Calculated properties

junction between InGaSb (In fraction 0.4375) and indium arsenide, coherently strained to (001)-oriented GaSb; HSE06+SOC; electron barrier from In0.4375Ga0.5625Sb into InAs: -0.782 eV; hole barrier from In0.4375Ga0.5625Sb into InAs: 0.718 eV; theoretical band gap of In0.4375Ga0.5625Sb: 0.326 eV; theoretical band gap of InAs: 0.263 eV
junction between indium arsenide and InAsP (P fraction 0.3125), coherently strained to (001)-oriented InAs; HSE06+SOC; electron barrier from InAs into InAs0.6875P0.3125: 0.139 eV; hole barrier from InAs into InAs0.6875P0.3125: 0.073 eV; theoretical band gap of InAs: 0.300 eV; theoretical band gap of InAs0.6875P0.3125: 0.511 eV
junction between Zn0.75Cd0.25Se0.25Te0.75 and Zn0.25Cd0.75S0.4375Te0.5625, coherently strained to (001)-oriented GaSb; HSE06+SOC; electron barrier from Zn0.75Cd0.25Se0.25Te0.75 into Zn0.25Cd0.75S0.4375Te0.5625: -0.451 eV; hole barrier from Zn0.75Cd0.25Se0.25Te0.75 into Zn0.25Cd0.75S0.4375Te0.5625: 0.233 eV; theoretical band gap of Zn0.75Cd0.25Se0.25Te0.75: 1.596 eV; theoretical band gap of Zn0.25Cd0.75S0.4375Te0.5625: 1.377 eV
junction between KTa0.5Nb0.5O3 and K0.5Na0.5NbO3, coherently strained to (001)-oriented SrTiO3; a dielectric-dependent hybrid+SOC (remark: this method failed a lab check: barrier for electrons); electron barrier from KTa0.5Nb0.5O3 into K0.5Na0.5NbO3: -0.150 eV